Simulation summary

Formula, Space group, Functional, Result
Mg2CoNb2O8, "C2/c, monoclinic", r²SCAN, maximum spin magnetic moment on a single atom 2.690 μ_B
WHf2SiO8, "P2, monoclinic", PBEsol, volume 11 Å3/atom